Computed values

| Crystal | Functional | a$_{iso}$(¹³C) at C1 [MHz] | Number of nuclear quantum memories per colour centre | T$_2$* [µs] |
|---|---|---|---|---|
| diamond NV⁻ centre with a back-site Si impurity and ¹³C and ²⁹Si isotope fractions of 1.1% and 4.7% respectively | PBE (216 sites) and PyCCE | 130 | 0.416 | 1.48 |